First-principles data

Calculations on an O atom (bonded to 1 In and 2 Zn; 3.48 Å from the defect) at an O vacancy (charge 0; the missing O was bonded to 1 In and 3 Zn; nearest metals In at 1.6 Å, Zn at 1.8 Å, Zn at 2.2 Å, Zn at 2.6 Å and In at 3.2 Å) in am-InGaZnO4 with DFT (r2SCAN) (remark: not checked against measurements; a learned potential made the glass; with the core hole its sign may differ) yield an initial-state contribution to the O 1s binding energy shift from the average over O atoms in the defect-free film of -0.56 eV and an O 1s binding energy shift in the initial-state approximation, relative to the same atom without the defect of 0.10 eV. With DFT (r2SCAN), we obtain for an O atom (bonded to 2 In and 1 Ga; 2.46 Å from the defect) at an O vacancy (charge +2; the missing O was bonded to 1 In, 2 Ga and 1 Zn; nearest metals In at 2.2 Å, Ga at 2.2 Å, Ga at 2.4 Å, Zn at 3.1 Å and Ga at 3.2 Å) in amorphous oxide with a metal composition of In:Ga:Zn = 4:2:3 (remark: not checked against measurements; a learned potential made the glass; the structure isn't a minimum in HSE06; without the cell's charged background, about 0.2 eV higher per unit of positive charge; with the core hole its sign may differ) an initial-state contribution to the O 1s binding energy shift from the average over O atoms in the defect-free film of -0.08 eV and an O 1s binding energy shift in the initial-state approximation, relative to the same atom without the defect of 0.42 eV. Calculations on an O atom (bonded to 2 In and 2 Ga; 2.99 Å from the defect) at interstitial H (charge -1; as a hydroxyl; nearest metals In at 2.6 Å, In at 2.7 Å, Ga at 2.9 Å, Ga at 3.0 Å and Ga at 3.2 Å) in amorphous indium gallium oxide with an atomic In:Ga ratio of 1:2 with DFT (r2SCAN) (remark: not checked against measurements; a learned potential made the glass; metals trap two of the electrons, and in HSE06 such forms are almost never as stable as charge +1; includes a lasting rearrangement of the glass; without the cell's charged background, about 0.2 eV higher per unit of positive charge; with the core hole its sign may differ) yield an initial-state contribution to the O 1s binding energy shift from the average over O atoms in the defect-free film of 0.23 eV and an O 1s binding energy shift in the initial-state approximation, relative to the same atom without the defect of 0.03 eV. Calculations on an O atom (bonded to 2 In and 1 Zn; 2.89 Å from the defect) at an O vacancy (charge +2; the missing O was bonded to 3 In and 1 Zn; nearest metals In at 2.4 Å, In at 2.4 Å, In at 2.5 Å, Zn at 2.5 Å and Zn at 3.2 Å) in amorphous oxide with a metal composition of In:Ga:Zn = 4:1:1 with DFT (r2SCAN) (remark: not checked against measurements; a learned potential made the glass; without the cell's charged background, about 0.2 eV higher per unit of positive charge; with the core hole its sign may differ) yield an initial-state contribution to the O 1s binding energy shift from the average over O atoms in the defect-free film of 0.22 eV and an O 1s binding energy shift in the initial-state approximation, relative to the same atom without the defect of 0.34 eV. Calculations on an O atom (bonded to 2 In and 2 Ga; 2.82 Å from the defect) at an O vacancy (charge 0; the missing O was bonded to 1 In and 2 Ga; nearest metals Ga at 1.6 Å, In at 1.6 Å, Ga at 2.7 Å, Ga at 3.0 Å and In at 3.2 Å) in amorphous In-Ga oxide (In:Ga = 1:1) with DFT (r2SCAN) (remark: not checked against measurements; a learned potential made the glass; with the core hole its sign may differ) yield an initial-state contribution to the O 1s binding energy shift from the average over O atoms in the defect-free film of -0.36 eV and an O 1s binding energy shift in the initial-state approximation, relative to the same atom without the defect of -0.20 eV. With DFT (r2SCAN), we obtain for an O atom (bonded to 2 In and 3 Zn; to 2 In and 2 Zn without the defect; 3.19 Å from the defect) at an O vacancy (charge 0; the missing O was bonded to 2 In and 2 Zn; nearest metals Zn at 1.7 Å, In at 2.2 Å, In at 2.6 Å, Zn at 3.0 Å and Ga at 3.1 Å) in amorphous In-Ga-Zn oxide (In:Ga:Zn = 1:1:2) (remark: not checked against measurements; a learned potential made the glass; with the core hole its sign may differ) an initial-state contribution to the O 1s binding energy shift from the average over O atoms in the defect-free film of 0.19 eV and an O 1s binding energy shift in the initial-state approximation, relative to the same atom without the defect of -0.06 eV. Calculations on an O atom (bonded to 3 In; 3.26 Å from the defect) at an O vacancy holding two H (charge +2; as one H on metal and a hydroxyl; the missing O was bonded to 4 In; nearest metals In at 2.1 Å, In at 2.5 Å, In at 2.8 Å, In at 2.9 Å and In at 3.5 Å) in amorphous In2O3 with DFT (r2SCAN) (remark: not checked against measurements; a learned potential made the glass; without the cell's charged background, about 0.2 eV higher per unit of positive charge; with the core hole its sign may differ) yield an initial-state contribution to the O 1s binding energy shift from the average over O atoms in the defect-free film of 0.02 eV and an O 1s binding energy shift in the initial-state approximation, relative to the same atom without the defect of 0.10 eV. Calculations on an O atom (bonded to 2 Ga and 2 Zn; to 2 Ga and 1 Zn without the defect; 2.59 Å from the defect) at an O vacancy holding one H (charge +1; as H on metal; the missing O was bonded to 2 Ga and 1 Zn; nearest metals Zn at 1.9 Å, Ga at 2.1 Å, Ga at 2.2 Å, Ga at 3.2 Å and Zn at 3.2 Å) in amorphous gallium zinc oxide with an atomic Ga:Zn ratio of 1:1 with DFT (r2SCAN) (remark: not checked against measurements; a learned potential made the glass; without the cell's charged background, about 0.2 eV higher per unit of positive charge; with the core hole its sign may differ) yield an initial-state contribution to the O 1s binding energy shift from the average over O atoms in the defect-free film of 0.63 eV and an O 1s binding energy shift in the initial-state approximation, relative to the same atom without the defect of 0.08 eV. With DFT (r2SCAN), we obtain for an O atom (of a hydroxyl; neighbours Ga at 2.03 Å (which has 5 O), In at 2.30 Å (4 O); H at 0.980 Å; 0.98 Å from the defect) at interstitial H (charge -1; as a hydroxyl; nearest metals Ga at 2.4 Å, Ga at 2.7 Å, In at 2.7 Å, Ga at 2.8 Å and Ga at 3.1 Å) in amorphous In-Ga-Zn oxide (In:Ga:Zn = 2:1:1) (remark: not checked against measurements; a learned potential made the glass; the structure isn't a minimum in HSE06; it may ionize in a larger cell; metals trap two of the electrons, and in HSE06 such forms are almost never as stable as charge +1; without the cell's charged background, about 0.2 eV higher per unit of positive charge; with the core hole its sign may differ) an initial-state contribution to the O 1s binding energy shift from the average over O atoms in the defect-free film of 0.47 eV and an O 1s binding energy shift in the initial-state approximation, relative to the same atom without the defect of 0.44 eV. Calculations on an O atom (bonded to 3 Ga; 2.40 Å from the defect) at interstitial H (charge -1; as H on metal; nearest metals Ga at 1.5 Å, Ga at 2.9 Å, Ga at 2.9 Å, Ga at 3.0 Å and Ga at 3.3 Å) in am-Ga2O3 with DFT (r2SCAN) (remark: not checked against measurements; a learned potential made the glass; usually not the lowest form at this charge; without the cell's charged background, about 0.2 eV higher per unit of positive charge; with the core hole its sign may differ) yield an initial-state contribution to the O 1s binding energy shift from the average over O atoms in the defect-free film of -0.53 eV and an O 1s binding energy shift in the initial-state approximation, relative to the same atom without the defect of -0.20 eV. With DFT (r2SCAN), we obtain for an O atom (bonded to 2 In, 1 Ga and 1 Zn; 3.98 Å from the defect) at interstitial H (charge -1; as H on metal; nearest metals In at 1.9 Å, In at 2.0 Å, Zn at 3.1 Å, Zn at 3.2 Å and In at 3.3 Å) in amorphous oxide with a metal composition of In:Ga:Zn = 2:1:2 (remark: not checked against measurements; a learned potential made the glass; the structure isn't a minimum in HSE06; usually not the lowest form at this charge; without the cell's charged background, about 0.2 eV higher per unit of positive charge; with the core hole its sign may differ) an initial-state contribution to the O 1s binding energy shift from the average over O atoms in the defect-free film of 0.23 eV and an O 1s binding energy shift in the initial-state approximation, relative to the same atom without the defect of -0.23 eV. With DFT (r2SCAN), we obtain for an O atom (bonded to 2 In, 1 Ga and 1 Zn; 3.73 Å from the defect) at an O vacancy (charge +2; the missing O was bonded to 3 In; nearest metals In at 2.1 Å, In at 2.4 Å, In at 2.5 Å, Ga at 3.1 Å and Zn at 3.5 Å) in amorphous oxide with a metal composition of In:Ga:Zn = 5:1:3 (remark: not checked against measurements; a learned potential made the glass; without the cell's charged background, about 0.2 eV higher per unit of positive charge; with the core hole its sign may differ) an initial-state contribution to the O 1s binding energy shift from the average over O atoms in the defect-free film of 0.03 eV and an O 1s binding energy shift in the initial-state approximation, relative to the same atom without the defect of 0.05 eV.